DFT results

We ran PBEsol on SrPtMnGe2 (strontium platinum manganese germanide) (I-4m2, No. 119) and found that its density of states N(E) averaged over approximately EF ± 0.2 eV is 0.547 states/eV per atom, its spin polarization ratio near the Fermi energy is 15.31 %, its maximum atom-resolved spin moment is 3.120 μ_B and its orbital part of the moment on the most strongly magnetic element is 0.003 μ_B.

We ran vdW-DF-cx on the Hf-Mo-Ir compound Hf5MoIr4 (P4/mmm, No. 123) and found that its density of states N(E) averaged over approximately EF ± 0.2 eV is 0.613 states/eV per atom.

We ran WC on TcAgF6 (technetium silver fluoride) (R-3, No. 148) (remark: doubtful: the average over energy may be far from the value at the Fermi level itself, and can even change the other way) and found that its density of states N(E) averaged over approximately EF ± 0.2 eV is 1.703 states/eV per atom.

When Y3NiIn5 (P-62m) is calculated with r2SCAN, the density of states N(E) averaged over approximately EF ± 0.2 eV is 0.317 states/eV per atom, the Voigt–Reuss–Hill shear modulus is 48.62 GPa, the Young's modulus (Voigt–Reuss–Hill average) is 119.7 GPa, the elastic modulus C11 is 129.6 GPa, the elastic modulus C12 is 46.01 GPa and the elastic modulus C13 is 49.21 GPa.

When BaCo2Ge (barium cobalt germanide) (P6_3/mmc, No. 194) (at 6 GPa) is calculated with TM, the density of states N(E) averaged over approximately EF ± 0.2 eV is 1.216 states/eV per atom, the spin polarization ratio near the Fermi energy is -39.76 % and the maximum atom-resolved spin moment is 1.231 μ_B.

We ran OFR2 on the Cu-Al compound Cu2Al (Immm, No. 71) and found that its density of states N(E) averaged over approximately EF ± 0.2 eV is 0.239 states/eV per atom and its average vF is 10.35 10⁵ m/s.

When Al2CoIr2FeTi2 (P-4m2, No. 115) is calculated with PBEsol, the density of states N(E) averaged over approximately EF ± 0.2 eV is 0.333 states/eV per atom, the spin polarization ratio near the Fermi energy is 14.38 % and the maximum atom-resolved spin moment is 0.942 μ_B.

When the V-Rh compound VRh (Cmmm, No. 65) (-1.5% uniaxial strain along [010]) is calculated with vdW-DF3-opt2, the density of states N(E) averaged over approximately EF ± 0.2 eV is 0.800 states/eV per atom and the average vF is 2.707 10⁵ m/s.

When TaCoGe2 (tantalum cobalt germanide) (P4/nmm, No. 129) (on the lattice of HfCoGe2) is calculated with HSEsol, the density of states N(E) averaged over approximately EF ± 0.2 eV is 0.338 states/eV per atom.

When MoTaSi2C4 (P3m1, No. 156) (at 6 GPa) is calculated with SCAN, the density of states N(E) averaged over approximately EF ± 0.2 eV is 0.380 states/eV per atom.

We ran AM05 on the Zr-Al-Ni compound ZrAlNi6 (P4/mmm, No. 123) and found that its density of states N(E) averaged over approximately EF ± 0.2 eV is 0.801 states/eV per atom.

We ran WC on Ti6Ge2Pt (P-62m, No. 189) (on the lattice of Ti6Ge2Si) and found that its density of states N(E) averaged over approximately EF ± 0.2 eV is 1.267 states/eV per atom.

When the Cr-Mn-Ni compound CrMn3Ni2 (Amm2, No. 38) is calculated with WC, the density of states N(E) averaged over approximately EF ± 0.2 eV is 1.327 states/eV per atom.

When the Hf-Pd-Sn compound HfPd4Sn3 (R-3m, No. 166) (on the lattice of HfPd4Al3) is calculated with WC, the density of states N(E) averaged over approximately EF ± 0.2 eV is 0.387 states/eV per atom.

When FeNiP (P-62m) is calculated with TPSS, the density of states N(E) averaged over approximately EF ± 0.2 eV is 0.571 states/eV per atom, the spin polarization ratio near the Fermi energy is -64.91 % and the maximum atom-resolved spin moment is 1.372 μ_B.

When the La-Ag-Li compound La4Ag3Li (Pmm2, No. 25) is calculated with vdW-DF-cx, the density of states N(E) averaged over approximately EF ± 0.2 eV is 1.047 states/eV per atom.

We ran r2SCAN on ordered AlTe0.5S0.5 (P4/mmm, No. 123) and found that its density of states N(E) averaged over approximately EF ± 0.2 eV is 0.327 states/eV per atom and its average vF is 8.627 10⁵ m/s.

When the Mg-Sc-Zn compound MgScZn (P4/nmm, No. 129) is calculated with LDA, the density of states N(E) averaged over approximately EF ± 0.2 eV is 0.744 states/eV per atom.

When Sc4ZrLi5 (P4/mmm) is calculated with PBEsol, the density of states N(E) averaged over approximately EF ± 0.2 eV is 1.316 states/eV per atom, the Voigt–Reuss–Hill shear modulus is 21.71 GPa, the Young's modulus (Voigt–Reuss–Hill average) is 55.37 GPa, the elastic modulus C11 is 57.15 GPa, the elastic modulus C12 is 33.84 GPa and the elastic modulus C13 is 33.51 GPa.

We ran PBEsol on NbMn2Te6 (C2/m) and found that its density of states N(E) averaged over approximately EF ± 0.2 eV is 0.550 states/eV per atom, its spin polarization ratio near the Fermi energy is -13.18 % and its maximum atom-resolved spin moment is 3.173 μ_B.

We ran HSE06 on HfPd3Si5 (hafnium palladium silicide) (Imm2, No. 44) and found that its density of states N(E) averaged over approximately EF ± 0.2 eV is 0.240 states/eV per atom.

We ran HSE12 on the Ti-Au compound TiAu4 (I4/m, No. 87) (+1.5% uniaxial strain along [110]) and found that its density of states N(E) averaged over approximately EF ± 0.2 eV is 0.232 states/eV per atom, its total energy per atom referenced to zero strain is 0.901 meV/atom and its uniaxial tensile stress (negative in compression) is 1.128 GPa.

When Ti2GeN (P63/mmc) (+2.25% shear strain between [0001] and [1-100]) is calculated with PBEsol, the density of states N(E) averaged over approximately EF ± 0.2 eV is 0.517 states/eV per atom, the total energy per atom referenced to zero strain is 2.576 meV/atom and the stress in shear is 2.992 GPa.

When the Ti-Ir-In compound TiIr4In3 (I4/mmm, No. 139) is calculated with r²SCAN-L, the density of states N(E) averaged over approximately EF ± 0.2 eV is 0.342 states/eV per atom.

When Ba2FePbO6 (barium iron lead oxide) (Fm-3m, No. 225) is calculated with r²SCAN-L (remark: not the ground state), the density of states N(E) averaged over approximately EF ± 0.2 eV is 0.103 states/eV per atom, the spin polarization ratio near the Fermi energy is -15.73 % and the maximum atom-resolved spin moment is 2.649 μ_B.

When RuCo2NiIrAl5 (Amm2) is calculated with PBEsol, the density of states N(E) averaged over approximately EF ± 0.2 eV is 0.388 states/eV per atom, the spin polarization ratio near the Fermi energy is 4.91 % and the maximum atom-resolved spin moment is 0.079 μ_B.

We ran MVS on GdCu2P2 (gadolinium copper phosphide) (I4/mmm, No. 139) and found that its density of states N(E) averaged over approximately EF ± 0.2 eV is 0.305 states/eV per atom, its spin polarization ratio near the Fermi energy is 4.10 % and its maximum atom-resolved spin moment is 6.769 μ_B.

When RhCo3 (P-6m2) is calculated with LDA (remark: doubtful: the average over energy may be far from the value at the Fermi level itself, and can even change the other way), the density of states N(E) averaged over approximately EF ± 0.2 eV is 1.297 states/eV per atom.

We ran PBEsol on the Pt-Pd-Al compound PtPd2Al (P4/mmm, No. 123) (on the lattice of PtPd2In) and found that its density of states N(E) averaged over approximately EF ± 0.2 eV is 0.847 states/eV per atom, its average vF is 3.408 10⁵ m/s, its Voigt–Reuss–Hill shear modulus is 50.35 GPa, its Young's modulus (Voigt–Reuss–Hill average) is 133.4 GPa, its elastic modulus C11 is 170.9 GPa and its elastic modulus C12 is 93.87 GPa.

We ran r²SCAN+rVV10 on SnPbO2Br2 (P4mm, No. 99) and found that its density of states N(E) averaged over approximately EF ± 0.2 eV is 0.460 states/eV per atom.

We ran r²SCAN+rVV10 on MnBSi (P21/m) and found that its density of states N(E) averaged over approximately EF ± 0.2 eV is 0.176 states/eV per atom.

When the Hf-Zr-Rh compound Hf4ZrRh (P4/mmm, No. 123) is calculated with PBEsol, the density of states N(E) averaged over approximately EF ± 0.2 eV is 1.018 states/eV per atom, the Voigt–Reuss–Hill shear modulus is 51.30 GPa, the Young's modulus (Voigt–Reuss–Hill average) is 135.4 GPa, the elastic modulus C11 is 206.1 GPa, the elastic modulus C12 is 83.00 GPa and the elastic modulus C13 is 102.8 GPa.